{"formula": "wurtzite AlN", "sg": "P6₃mc", "case": "Be–Be defect pair (BeAl–BeAl), charge -1, spin 1/2, about Cs symmetry, nucleus: N with 1 Be at 1.71 Å and 3 Al at 1.88 Å, 3.22 Å from the atom with the most spin", "xc": "HSE06", "¹⁴N principal hyperfine coupling constant (smallest in magnitude) [MHz]": 0.74, "intermediate-magnitude principal value of the ¹⁴N hyperfine tensor [MHz]": 0.75, "principal ¹⁴N hyperfine coupling constant of largest magnitude [MHz]": 4.00, "core spin-polarisation contribution to the ¹⁴N Fermi contact term [MHz]": -0.94}